DFT results

According to r2SCAN on r2SCAN+rVV10 geometries, a free-standing (111) film of 5 cation layers cut from rhombohedral (R3) HfO2 (indexed on a 5.1 × 5.1 × 5.1 Å cell, in-plane lattice relaxed, with areas as cut, bare, faces named by its polarization as cut) (remark: not checked against measurements) has a total energy of the corresponding bulk phase relative to the bulk m-phase (P21/c) of 203.7 meV per cation. According to ωB97M-V/SMD//B3LYP-D4, the solution-phase oxidation by HO2⁻ of the In–P linkage in In(OH)2(H2O)–PH2 (a cluster mimicking InP, with water as solvent) (3 further explicit waters, etchant at 1 mol/L, multistep oxidation) (remark: this method missed its lab check; the change with temperature is unreliable; B3LYP-D4 and ωB97M-V disagree, so the saddle may be misplaced; probably too high, as this functional overestimates saddles with a long O-O bond; the metal has fewer neighbors than in many solids, so may react far more easily than its film; the metal may hold too few waters; ωB97M-V's barriers on metals are below measured ones) has a Δ‡G at 80 °C (greatest increase from the reactants or any preceding local minimum) of 113.2 kJ/mol and a decadic logarithm of the Eyring–Polanyi rate per bond in s⁻¹ at 80 °C with etchant at 1 mol dm⁻³ of -3.9. At the scalar-relativistic MP2 level, a pair of neutral Ar and La atoms in vacuum (lowest electronic state found, head-on collision, by centre-of-mass energy) (remark: not checked against measurements) shows a classical turning point at 1 eV of 2.520 Å, a classical turning point at 10 eV of 1.834 Å, a classical turning point at 30 eV of 1.505 Å, a classical turning point at 100 eV of 1.162 Å, a classical turning point at 300 eV of 0.866 Å and a classical turning point at 1000 eV of 0.599 Å. At the GGA-PBEsol level, random substitution of tantalum by aluminum in Ta2N (No. 164) (3.0 per 100 lattice sites, or 5% of the Ta sites) shows a crystallographic density Dx of 15.3 g/cm³ and a volumetric strain with respect to the ideal crystal with an equal number of sites (error bar of at least 0.5 percentage points) of -0.8 %. At the a collision-limit estimate on ωB97M-V//PBE0-D3(BJ) level, the gas-phase reaction Ga(iPr-fmd) → Ga + iPr-fmd (iPr-fmd: N,N'-diisopropylformamidinato) (remark: not checked against measurements) shows an upper-bound log10 k(p→∞) at 200 °C, with k in s⁻¹ of -21.5, an upper-bound log10 k(p→∞) at 300 °C, with k in s⁻¹ of -14.8 and an upper-bound log10 k(p→∞) at 400 °C, with k in s⁻¹ of -10.0. At the r2SCAN meta-GGA level, P42/nmc-phase HfO2 whose cation sites are 3.12% Mn and whose O sites are 1.56% vacant, the vacancies compensating the dopant (stress-free, one quasi-random Hf31MnO63 cell) (remark: not checked against measurements; the tetragonal cell has distorted in this method) shows a pseudocubic lattice parameter, shortest axis of 5.069 Å, a pseudocubic lattice parameter bpc, with apc ≤ bpc ≤ cpc of 5.081 Å and a largest pseudocubic lattice parameter of 5.208 Å. At the ωB97M-V//ωB97X-D3(BJ) level, the gas-phase dissociative ionization e⁻ + GeMeBr → GeBr⁺ + CH3 + 2 e⁻ (remark: not checked against measurements) shows a thermochemical reaction threshold ΔE(0 K) of 9.94 eV. According to GGA-PBEsol, random substitution of rhenium by aluminum in Al6Re (No. 63) (6.1 per 100 lattice sites, or 43% of the Re sites) (remark: the perfect host distorts too) has a closest Re···Re contact of 4.50 Å, a d_min(Re–Al) of 2.50 Å and a closest Al···Al contact of 2.52 Å.